Compound  Space group  Case  Method  Remark  Result
CuAu-ordered GaAs0.5Sb0.5  -  +2.4% equibiaxial strain in (001), other strain components zero  DFT-r2SCAN  without LO-TO splitting  top zone-centre optical mode 228 cm-1
Co2 Mo1 P4 V1  P-6m2  uniaxial strain ε = -1.5% along [0001]  DFT (LDA)  -  unit-cell parameter a 3.251 Å; cell length c 10.75 Å; density 6.558 g/cm3; mean nearest-neighbour distance 2.261 Å; shortest bond length from Mo to its first coordination sphere 2.444 Å; longest Mo bond length in the first coordination shell 2.710 Å
Co3 Nb1  Pm-3m  fixed NbRu3 cell  MACE-MPA-0 (machine-learned potential)  -  bulk modulus B 57 GPa
Ga2 Nb1 Sc1  P4/mmm  -  DFT-PBE  -  N(E) within ~0.2 eV of EF 0.677 states/eV per atom; ⟨vF⟩ 2.905 10⁵ m/s